Calculated properties

* tetragonal Ir4PtIn5 [P4/mmm, No. 123]: r²SCAN platinum 5d density of states at the Fermi energy per eV per platinum atom 0.27, iridium 5d density of states at the Fermi energy per eV per iridium atom 0.37, indium 5s density of states at the Fermi energy per eV per indium atom 0.022, indium 5p density of states at the Fermi energy per eV per indium atom 0.14
* tetragonal MgTaRu2 [P4/mmm, No. 123]: r²SCAN unscreened free-electron (Drude) plasma energy 5.31 eV, lowest principal unscreened plasma frequency 4.40 eV, ħω of the lowest plasmon 14.35 eV, solar absorptance at zero transmittance 46 %, visible light transmittance of a 10 nm film 19 %, width of the photon-energy range with hyperbolic dispersion 0.00 eV
* tetragonal NbCo2Ni [P4/mmm, No. 123]: r²SCAN total magnetic moment per atom 0.22 μB/atom
* Ba2YUS6 [P21/c]: r²SCAN+rVV10 conduction-band effective mass 4.40 m_0
* monoclinic As2Te2O9 [Cc, No. 9]: r²SCAN K/G 1.60, longitudinal sound velocity 4.42 km/s, shear wave velocity 2.58 km/s, average sound speed v_avg 2.86 km/s, Debye temperature θD 350 K, minimum phonon thermal conductivity 0.90 W/(m·K)
* triclinic C14H28CuN2O12S2 [P-1, No. 2]: r²SCAN+rVV10 shifted to the HSE06 gap refractive index extrapolated to infinite wavelength 1.61, electronic dielectric constant 2.59, refractive index at a wavelength of 589 nm 1.63, zero-frequency electronic birefringence Δn(0) 0.150, Δn at 589 nm 0.163, νd 43
* orthorhombic Y7Rh2Se2 [Imm2, No. 44]: r²SCAN unscreened free-electron (Drude) plasma energy 1.44 eV, lowest principal unscreened plasma frequency 0.83 eV, ħω of the lowest plasmon 14.35 eV, plasmonic FOM (−Re ε/Im ε) at 633 nm 0.04, solar absorptance at zero transmittance 51 %, visible light transmittance of a 10 nm film 42 %
* LiBi2Cl7 [P-1]: r²SCAN+rVV10 energy above the ground-state hull 46 meV per atom, cohesive energy 2.95 eV per atom, density 4.01 g/cc, SOC-corrected formation energy -1.276 eV per atom
* orthorhombic Ca2PdZn2 [Immm, No. 71]: r²SCAN (remark: metallic, and in good metals electrons carry most of the heat) κe (Wiedemann–Franz, 300 K) 37 W/(m·K), K/G 2.39, longitudinal sound velocity 4.11 km/s, shear wave velocity 2.13 km/s, average sound speed v_avg 2.38 km/s, Debye temperature θD 254 K, minimum phonon thermal conductivity 0.60 W/(m·K)
* C32H26N2O4 [P-1]: r²SCAN+rVV10 electric field gradient Vzz at N -6.26 ×10²¹ V/m², η of the EFG at N 0.03, absolute value of the nuclear quadrupole coupling constant of nitrogen 3.09 MHz, highest-frequency N NQR line 2.34 MHz
* YMg7Zn5 [Imm2]: r²SCAN formation energy from the elements -0.16 eV per atom
* YPd2Zn [P63/mmc]: r²SCAN plasma frequency ωp 4.72 eV, RMS Fermi velocity 6.01 ×10⁵ m/s, ρ·λ 13.8 ×10⁻¹⁶ Ω m², minimum plasma frequency 3.98 eV, maximum Drude plasma frequency 5.05 eV, product of resistivity and electron mean free path along the most favourable axis 12.4 ×10⁻¹⁶ Ω m²